{"compound": "peroxide-type STH defect (q = +2) in a-InGaZnO (In/Ga/Zn = 3/1/2)", "system": "on atoms within a few Å of an O site at the top of the valence band, originally bonded to Zn at 1.97 Å, Zn at 1.99 Å, In at 2.09 Å, Zn at 2.17 Å", "method": "HISS", "remark": "a learned potential made the glass; not checked against measurements, and a related check on crystals missed; one site in one model", "trap depth E_c − E_t (0/2+) [eV]": 2.04, "trap level E_t − E_v (0/2+) [eV]": 1.18}
{"compound": "amorphous In-Zn oxide (In:Zn = 5:1)", "system": "In atom (bonded to 6 O; 2.57 Å from the defect) at an O vacancy holding two H (charge +2; as one H on metal and a hydroxyl; the missing O was bonded to 4 In and 1 Zn; nearest metals Zn at 2.0 Å, In at 2.3 Å, In at 2.6 Å, In at 2.7 Å and In at 2.8 Å)", "method": "r²SCAN", "remark": "such values missed their lab check, which had only other elements; a learned potential made the glass; the sign means little, as η is near 1", "QCC C_Q for In-115 [MHz]": 161, "asymmetry η_Q of the quadrupole coupling tensor": 0.90}
{"compound": "TaN(001)/a-Al2O3/TaN(001) stack with 4.8 extra O atoms per nm²", "system": "Al atom (bonded to 4 O at 1.75 to 1.79 Å; 5.0 Å into the amorphous Al2O3 from the electrode's outer plane) in a stack", "method": "PBEsol ΔSCF on r2SCAN geometries", "remark": "atoms' shifts narrowly missed their lab check; one small model of the interface; the stack has a lower, rebuilt form; the oxide's binding energies are probably too high", "Al 2p core-electron binding energy (CEBE) from the Fermi level, with one-line calibration to experiment [eV]": 75.51}
{"compound": "isolated Fe⁰–Re⁰ atom pair", "system": "lowest-lying state found, measured from the free-atom dissociation limit", "method": "scalar-relativistic Hartree-Fock", "remark": "not checked against measurements", "interaction energy ΔE_int at 0.7 Å [eV]": 703.0, "interaction energy ΔE_int at 0.8 Å [eV]": 392.7, "interaction energy ΔE_int at 0.9 Å [eV]": 227.8}
{"compound": "amorphous TiO2", "system": "one H2O molecule", "method": "PBE0-D3(BJ) on r2SCAN+rVV10 geometries", "remark": "not checked against measurements; a learned potential made the glass; for the intact gas, which may also react with the glass; in some cells the gas reacts beyond the saddle, or a lower path may be missing, or the gas only turns or shifts at the saddle", "median permeation barrier over 5 cells (highest point on the lowest-barrier path through the glass, relative to the free gas) [eV]": 1.51, "median diffusion activation energy E_D (5 cells, maximum along the most favourable pathway through the glass, measured from the most stable site) [eV]": 2.11}
{"compound": "α-cristobalite SiO2(101) at a surface fluorine density of 4.9 nm⁻²", "system": "ligand transfer F* + Hacac → acac* + HF, which hands acac to a top Si atom (originally bonded to 3 O and 1 F), surface unit cell of 1.63 nm²", "method": "rev-vdW-DF2//r2SCAN+rVV10", "remark": "r2SCAN+rVV10 missed its lab check on barriers", "intrinsic barrier from the adsorbed state [eV]": 1.21, "E_TS − E_separated reactants [eV]": 0.76, "reverse reaction barrier with the products still adsorbed [eV]": 0.35}
{"compound": "otherwise H-covered Si(001)-2×1", "system": "band of the scissor of SiH2 bonded to two Si (one mode per cell) at the reacting site after the step Si2H6(g) → Si2H5* + H* (at the two atoms of one dimer (bare Si and bare Si)), 2.4 nm² cell", "method": "rev-vdW-DF2", "remark": "not checked against measurements; the product may have lower forms", "out-of-plane IR intensity per cell [km/mol]": 11}
{"compound": "polar orthorhombic (Pca21) HfO2 with Sr on 3.12% of the cation sites and compensating vacancies on 1.56% of the O sites", "system": "(111) film, 0% biaxial strain, Hf31SrO63 SQS cell, homogeneous polarization switching via Pbcm with O crossing the cation planes", "method": "r²SCAN", "remark": "the same calculation in r2SCAN+rVV10 missed its lab check; real films switch at far lower fields", "intrinsic coercive field for forward switching, from the steepest slope of the energy path [MV/cm]": 20.1, "ideal coercive field from the steepest point of the switching energy profile, backward [MV/cm]": 18.9}
{"compound": "elementary step BH2Cl* + * → BH2* + Cl* on Mo(321)", "method": "RPBE//rev-vdW-DF2", "remark": "not checked against measurements", "ΔE of reaction with adsorbates at infinite separation [eV]": -1.49}
{"compound": "the gas-phase reaction SnCpMe3 → SnCpMe2 + Me", "method": "r2SCAN-D4//PBE0-D3(BJ)", "bond-breaking enthalpy at 298 K [kJ/mol]": 254.1}
{"compound": "the aqueous cleavage of the Ge-Si bond of Ge(SiH3)(OH)2-SiH3 (a cluster model of SiGe) by water (helped by NH3)", "system": "3 further explicit waters, etchant at 1 mol/L, associative path", "method": "LC-ωPBE-D3(BJ)/SMD//B3LYP-D4", "remark": "this method missed its lab check", "Gibbs free energy of the reactant complex relative to the separated reactants at 25 °C [kJ/mol]": 15.4, "G(first intermediate, adduct) − G(separated reactants) at 25 °C [kJ/mol]": 52.3, "second-intermediate free energy referenced to the free reactants (bond broken, entering group bonded to the centre, 25 °C) [kJ/mol]": 115.9, "free energy of the H-transfer transition state TS3 relative to the isolated reactants at 25 °C [kJ/mol]": 117.7, "G(product complex) − G(separated reactants) at 25 °C [kJ/mol]": -5.4}
{"compound": "Ru(0001) slab with an ordered (2×2) overlayer of O adatoms in threefold hcp positions (¼ monolayer)", "system": "surface Ru atom (bonded to 9 Ru, and to O and C of the adsorbate; 1.2 Å below the adsorbate-free surface's top heavy atom) beside intact adsorbed COS, adsorption density 0.99 nm⁻²", "method": "r2SCAN+rVV10", "remark": "partly dissociated, with a bond stretched by over 18%; at best metastable, as a reacted form is lower", "minimum bond distance r_min(Ru–Ru) [Å]": 2.57, "max. Ru-Ru bond distance [Å]": 2.76, "bond length between surface Ru and adsorbate O [Å]": 2.26, "bond length between surface Ru and adsorbate C [Å]": 2.45}
{"compound": "porous OSG (SiCOH) network of composition Si27C18O45H54 with three Si atoms for every two methyl groups", "system": "one Ne atom", "method": "rev-vdW-DF2 on r2SCAN+rVV10 geometries", "remark": "not checked against measurements; the glass is a bond-switching model", "E_sol (most stable site, vs. free gas, < 0 if bound, median of 5 cells) [eV]": -0.08}
{"compound": "isolated Cs⁰–Re⁰ atom pair", "system": "unrestricted formalism, lowest electronic state obtained", "method": "scalar-relativistic r2SCAN", "number of spin-up minus spin-down electrons with the atoms 1.6 Å apart": 2, "number of spin-up minus spin-down electrons with the atoms 2.2 Å apart": 4, "number of spin-up minus spin-down electrons with the atoms 2.4 Å apart": 4, "number of spin-up minus spin-down electrons with the atoms 2.6 Å apart": 4, "number of spin-up minus spin-down electrons with the atoms 2.8 Å apart": 4, "number of spin-up minus spin-down electrons with the atoms 3 Å apart": 4}
{"compound": "gaseous NCO⁺", "system": "triplet, cation of: the neutral radical of the isocyanato ligand", "method": "ωB97X-D3(BJ)", "harmonic frequency ω_1 (of 4 modes, lowest first) [cm^-1]": 446, "harmonic frequency ω_2 (of 4 modes, lowest first) [cm^-1]": 447, "harmonic frequency ω_3 (of 4 modes, lowest first) [cm^-1]": 966, "harmonic frequency ω_4 (of 4 modes, lowest first) [cm^-1]": 2152}
{"compound": "SiH2I2 on an amorphous Al2O3 film surface with [OH] = 7.2 nm⁻²", "system": "0.90 intact molecules per nm²", "method": "HSE06-D3//r2SCAN+rVV10", "remark": "not checked against measurements; partly dissociated, with a bond stretched by over 18%; one small patch, and a learned potential made the glass; the surface is metastable, as it has a lower form; a bond of the surface opens", "binding energy to the surface (negative if bound) [eV]": -1.60}
{"compound": "reaction Rh(cod)(Cp)* → Rh(Cp)* + cod* on Rh(111)", "system": "cod: 1,5-cyclooctadiene", "method": "rev-vdW-DF2", "remark": "this method missed its lab check; DFT didn't follow the whole path", "activation barrier relative to the adsorbed reactant [eV]": 1.72, "transition-state energy referenced to the vapour-phase reactant [eV]": 0.18}
{"compound": "interstitial H near the pseudomorphic Al0.25Ga0.75N/GaN(0001) interface", "system": "2.7 Å into the GaN from interface 1, the Ga face, (0001), of GaN against Al0.25Ga0.75N, bonded to 1 Ga + 1 N at charge +1, bonded to 3 Ga at charge -1", "method": "HSE06", "remark": "one site in one model", "net spin moment, q = +1 [μB]": 0.00, "closest-neighbor bond length of the H atom, to N, charge state +1 [Å]": 1.005, "IAO charge of the H atom, charge state +1 [e]": 0.24}
{"compound": "amorphous In-Ga mixed oxide with a molar In-to-Ga ratio of 2:1", "system": "O atom (bonded to 3 In and 1 Ga; 2.48 Å from the defect) at interstitial H (charge -1; as a hydroxyl; nearest metals In at 2.5 Å, Ga at 2.5 Å, In at 2.6 Å, In at 2.6 Å and In at 2.9 Å)", "method": "HSE06 on r2SCAN geometries", "remark": "such values missed their lab check; a learned potential made the glass; it may ionize in a larger cell; metals trap two of the electrons, and in HSE06 such forms are almost never as stable as charge +1; includes a lasting rearrangement of the glass", "¹⁷O C_Q [MHz]": 2.54}
{"compound": "R-stacked bilayer MoSe2 sliding from the AbA BcB to the AbA CaC configuration", "system": "out-of-plane pressure of 2 GPa, stacking labeled bottom to top, anions in uppercase", "method": "HSE06-D3(BJ) on r2SCAN+rVV10 geometries", "remark": "not checked against measurements", "change in the electrostatic potential offset (upper vacuum plateau minus lower) [mV]": 146.0, "switchable out-of-plane polarization P_2D (half the absolute change in dipole per area) [pC/m]": 0.647}
{"compound": "SiO2 on polar-face GaN", "system": "Si atom (bonded to 3 O at 1.61 to 1.65 Å and 1 Si at 2.42 Å; 1.4 Å from the defect's centre; 5.1 Å into the amorphous SiO2 from the interface at the Ga face (0001) of GaN) at an O vacancy (charge 0; 4.4 Å into the amorphous SiO2 from the interface at the Ga face (0001) of GaN) in a stack", "method": "PBEsol ΔSCF on HSE06 geometries", "remark": "atoms' shifts narrowly missed their lab check; one small model of the interface; the frozen core made Si's shifts 12% too large in test molecules", "Si 2p core-level shift relative to the same atom in the defect-free structure [eV]": -0.63, "Si 2p chemical shift due to initial-state effects, relative to the same atom in the defect-free system [eV]": -0.13, "final-state (screening) contribution to the Si 2p binding energy shift relative to the same atom in the defect-free structure [eV]": -0.50}
{"compound": "Cl at the Cu(001)/TiN(001) coincidence interface", "system": "0.83 nm² of interface per solute atom, surface cell ratio 13:9, relative rotation 33.7°, residual TiN strain 1.5% / 1.5%", "method": "r²SCAN", "remark": "not checked against measurements; an idealized interface, with no sites tried inside the TiN", "energy change on moving the solute from a substitutional site in bulk Cu to the most stable segregation site [eV]": -1.84}
{"compound": "zinc-blende gallium(III) arsenide", "system": "silicon-hydrogen pair (Si(As)–H(i)), charge 0, atom: Si with 1 H at 1.53 Å and 3 Ga at 2.38 Å, part of the defect", "method": "r2SCAN ΔSCF", "remark": "such values missed their lab check; one k-point can split like atoms by about 0.3 eV; the frozen core may make Si's shifts 10 to 20% too large", "Si 2p core-level binding energy shift relative to substitutional Si on the Ga site in charge state +1 [eV]": -2.07, "Si 2p initial-state CLS vs. Si_Ga (q = +1) [eV]": -2.14, "final-state screening term in ΔE_B(Si 2p) relative to Si_Ga(q = +1) [eV]": 0.07}
{"compound": "AlIr", "space_group": "Pm-3m", "system": "unsupported (110) film with a thickness of 1.06 nm, made, 5 atomic planes, ordered array of 7.9 Cl adatoms per nm² on the upper surface, at 300 K, current flow in the [001] direction", "method": "PBEsol + non-self-consistent spin-orbit coupling on rescaled r2SCAN geometries", "remark": "not checked against measurements; the adsorbed atoms are so close that they probably repel and overlap", "conductance per unit width in the ballistic limit (Fermi energy shifted by -0.2 eV) [G₀/nm]": 9.93, "conductance per unit width in the ballistic limit (Fermi energy shifted by -0.1 eV) [G₀/nm]": 9.57, "conductance per unit width in the ballistic limit (Fermi energy shifted by +0.1 eV) [G₀/nm]": 8.18, "conductance per unit width in the ballistic limit (Fermi energy shifted by +0.2 eV) [G₀/nm]": 7.31}
{"compound": "wurtzite-structure Al0.67Sc0.33N with 6.25% cation-site occupancy by titanium and 2.08% charge-compensating metal-site vacancies", "system": "stress-free, Al28Sc16Ti3N48 SQS supercell, one configuration", "method": "PBEsol", "remark": "the same calculation in r2SCAN+rVV10 missed its lab check", "thickness-mode electromechanical coupling coefficient kt² [%]": 33.4}
{"compound": "carbon", "space_group": "Fd-3m", "system": "scandium on a lattice site (ScC), q = -1, no scattering by free electrons or holes", "method": "HSE06 (partly with r2SCAN force constants) + T-matrix and Boltzmann transport", "remark": "the same calculation in r2SCAN missed its lab check on dopants that give free carriers; may not be converged in the phonon mesh; from a small supercell, whose images affect the defect strongly", "k_L (300 K, defect conc. 1e17 cm⁻³) [W/(m K)]": 2580, "phonon heat conductivity for 1 × 10¹⁸ defects per cubic centimetre at 300 K [W/(m K)]": 2410, "phononic thermal conductivity at 300 K with 1 × 10¹⁹ defects per cubic centimetre [W/(m K)]": 1590, "lattice thermal conductivity at 300 K for a defect concentration of 1 × 10²⁰ cm⁻³ [W/(m K)]": 497}
{"compound": "a free-standing (001) film of 6 cation layers cut from polar orthorhombic (Pca21) ZrO2", "system": "polar axis c, 1×2 cell, with 2 × (OH⁻ added on the positive face and H⁺ added on the negative face), doped with 2 Al for Zr and 1 O vacancy per 53 Å² cell, dopants in the outermost cation layer at the polarization's positive face", "method": "PBEsol on r2SCAN+rVV10 geometries", "remark": "not checked against measurements; includes a lasting rearrangement of the host", "E_sol (α-Al2O3 and m-ZrO2 references) [eV per Al]": 0.382}
{"compound": "gaseous CF3NO", "system": "name: trifluoronitrosomethane", "method": "ωB97M-V//ωB97X-D3(BJ)", "N 2p character of the excess-electron orbital in the relaxed anion [%]": 45, "O 2p character of the excess-electron orbital in the relaxed anion [%]": 44, "F 2p character of the excess-electron orbital in the relaxed anion [%]": 5, "r_rms (added-electron orbital, anion at its optimized geometry) [Å]": 1.3}
{"compound": "MoS2 monolayer on a polar CuInP2Se6 monolayer", "system": "1×1 polar layer strained to the 2×2 MoS2 lattice, with its polarization and copper side toward the overlayer", "method": "rev-vdW-DF2 with spin-orbit coupling", "remark": "not checked against measurements", "valence band maximum relative to the vacuum above (at Γ in the supercell's folded zone) [eV]": -5.494, "contribution of layer 1 from the bottom to the valence band maximum [%]": 99, "contribution of layer 2 from the bottom to the valence band maximum [%]": 1, "conduction band edge E_c at the supercell Γ point with respect to the vacuum above the slab [eV]": -4.495, "projected weight of the lowest-energy conduction band state on layer 1 from the bottom [%]": 96, "projected weight of the lowest-energy conduction band state on layer 2 from the bottom [%]": 4}
{"compound": "gaseous SnF(NH2)2", "system": "name: diamidofluorotin", "method": "ωB97M-V//ωB97X-D3(BJ)", "contribution of nitrogen 2p atomic orbitals to the molecular orbital that loses an electron on vertical ionization [%]": 39, "contribution of tin 5s atomic orbitals to the molecular orbital that loses an electron on vertical ionization [%]": 27, "contribution of tin 5p atomic orbitals to the molecular orbital that loses an electron on vertical ionization [%]": 24, "contribution of fluorine 2p atomic orbitals to the molecular orbital that loses an electron on vertical ionization [%]": 5, "residual weight of the vertically ionized orbital after projecting out the occupied free-atom shells [%]": 4, "root-mean-square (RMS) radius of the orbital from which the electron is removed in vertical ionization [Å]": 1.9}
{"compound": "otherwise H-terminated Si(001)-(2×1)", "system": "reaction AsH3(g) → AsH2* + H* (dissociative adsorption) at the two atoms of one dimer (bare Ge and bare Ge), surface cell area 2.36 nm²", "method": "RPBE//r2SCAN+rVV10", "remark": "r2SCAN+rVV10 missed its lab check on barriers", "forward reaction barrier from the adsorbed state [eV]": 0.65, "E_TS − E(separated reactants) [eV]": 0.42, "reverse activation energy [eV]": 1.74}
{"compound": "the reactant complex of the gas-phase ligand exchange AlH(CH3)2 + Zn(C2H5)2 → Al(C2H5)(CH3)2 + ZnH(C2H5)", "system": "singlet", "method": "PBE0-D3(BJ)//ωB97X-D3(BJ)", "remark": "not checked against measurements", "ΔH(298 K) relative to separated reactants [kJ/mol]": -45.2}